At the rev-vdW-DF2 level, F_Se in free-standing monolayer 2H-WSe₂ under 4% biaxial tensile strain (remark: a lower bound, as the guest's own compounds aren't counted; not checked against measurements) shows a defect formation energy in the neutral charge state, W-rich limit, F₂ gas as the F reservoir of -0.88 eV and a defect formation energy in the neutral charge state, Se-rich limit, F₂ gas as the F reservoir of -0.20 eV.